First-principles data

CdSSn₅Te₅ in Cm | SevenNet-l3i5 (machine-learned potential) (remark: doubtful: the cell and its end members may not have kept one structure) | alloy formation enthalpy from the C2/m parent compounds CdSn₅Te₆ and CdSn₅S₆: 4.802 meV/atom
CuV₅(010) slab in Cmmm, 6.0 Å film | DFT-r2SCAN | E_surf: 3.19 J/m2
AuCrSe₄ in P2/m, niobium incorporated on the chromium sublattice (Nb_Cr), 1 in 4 | WC (remark: doubtful: it includes the strain energy of another functional's geometry) | energy of substitution: -0.06 eV
divanadium pentoxide (V₂O₅) in P1̄ | rVV10 | unit cell dimension a: 4.282 Å | b lattice parameter: 6.621 Å | unit-cell edge length c: 6.724 Å
Ba₃Bi₂LiNa₂Sb in Amm2 | vdW-DF-cx | alloy formation enthalpy from the P6̄2m parent compounds Na₃Ba₃SbBi₂ and Li₃Ba₃SbBi₂: -1.854 meV/atom
CsNa2F3 in Immm, S substituting for F (6-fold site), 1 in 15 | DFT-r2SCAN (remark: doubtful: it relaxed to a cell whose proportions differ from the given one's by over 8%) | net magnetic moment of the simulation cell (spin only): 1 μ_B | maximum spin magnetic moment on a single atom: 0.736 μ_B
BaO₃Pd(100) slab in C2/m, 4.9 Å film | DFT-PBEsol | IP: 3.50 eV
Cu₂RuY₈, thin (110)-oriented layer, about 10 Å thick (on the ordered crystal's own axes), with La for the outermost Y | DFT-HSE06 | computed energy gap: 0.00 eV
LaRuSi₂ in P2₁/m, platinum incorporated on the ruthenium sublattice (Pt_Ru), 1 in 8 | r2SCAN+SOC (remark: doubtful: it includes the strain energy of another functional's geometry) | energy of substitution: -0.56 eV
Y2CuSe in P21/m | MS1 | electronic DOS in a window of about ±0.4 eV centered on the Fermi energy: 0.626 states/eV per atom
InPd₃ in P6₃/mmc | DFT-HSE06 | computed energy gap: 0.00 eV
Ga₂MnRh₃(112̄0) slab in P3̄m1, 8.5 Å film | DFT-r2SCAN | electronic DOS in a window of about ±0.2 eV centered on the Fermi energy: 0.491 states/eV per atom | degree of spin polarisation around E_F: 12.96 % | maximum spin magnetic moment on a single atom: 4.117 μ_B
CuIn₄ in C2/m, neutral interstitial nitrogen atom (Nᵢ), 30-atom cell | DFT-r2SCAN | maximum atomic displacement in the host lattice: 0.491 Å
Se₈Sn₂Zr₃(110) slab in C2/m, 6.7 Å film | DFT-HSE06 | computed energy gap: 1.41 eV
Ga₁₀La₂Pd, thin (101)-oriented layer, about 13 Å thick (on the ordered crystal's own axes), with Ge for the outermost Ga | DFT-r2SCAN | work function φ: 4.18 eV
In₂NSc₆ in Fm3̄m, neutral native indium interstitial (Inᵢ), 36-atom cell | optB88-vdW | electronic DOS in a window of about ±0.4 eV centered on the Fermi energy: 0.926 states/eV per atom